Calculations on F-43m GaAs(111)A on F-43m GaP(111)B, fit 3 with HSE06 (remark: not checked against measurements) yield a valence band offset E_v(film) − E_v(substrate) of 0.54 eV and a conduction band offset E_c(film) − E_c(substrate) of -0.34 eV.